DFT results

r2SCAN run on Au4PbSiP4 (Amm2) (remark: doubtful: it includes the strain energy of another functional's geometry) finished: Au2PbP2–Au2SiP2 mixing energy (Cmcm endmembers as reference) = -14.76 meV/atom